Computed values

When a (110)-oriented surface of tungsten trioxide [Pbcn, No. 60] (top layer WO0.5 (out of WO), then 0.5 O (out of WO) and 2 O) is calculated with r²SCAN, the filled surface states above valence top is 0.21 eV and the tensile surface stress averaged over directions is 2.6 N/m.
When Al on S's site in Al2S3 [I41/amd] (site 16h at 0 0.02 0.41) is calculated with r2SCAN with HSE06 band edges (remark: further charges may be stable), the transition level above valence band (+3/+1) is 1.51 eV, the transition level below conduction band (+3/+1) is 1.07 eV, the transition level above valence band (+1/-1) is 2.50 eV and the transition level below conduction band (+1/-1) is 0.09 eV.
When the point defect C_B in CaB2C2 [I4/mcm, No. 140] is calculated with r2SCAN with HSE06 band edges, the transition level above valence band (+1/0) is 0.97 eV and the transition level below conduction band (+1/0) is 0.03 eV.
We ran r²SCAN on the (10-10) surface of TaFe2 [P63/mmc] (ending in Ta2Fe over 2 Fe) and found that its surface energy is 2.91 J/m².